DFT results

AgAu4PdSn2 (Pm), Pm order with 67% unlike pairs
functional: OFR2
remark: doubtful: it includes the strain energy of another functional's geometry
ΔH_f: -0.08 eV per atom

Na6AsPS8 (Pm), +1% uniaxial strain along [001]
functional: vdW-DF-cx
remark: doubtful
conduction-band effective mass: 1.94 m0